Compound	Case	Theory	Remark	Thermodynamically stable charge state over the entire 4H-SiC band gap [e]
C dangling bond (backed by three C, a C on a Si site of the top layer) with added OH near the interface of SiO2 on the polar faces of 4H-SiC (model 4)	at a depth of 1.1 Å in 4H-SiC, measured from interface 1 between its Si face (0001) and SiO2	HISS	one site in one model; shallow levels aren't counted; a lower structure may be missing	0.00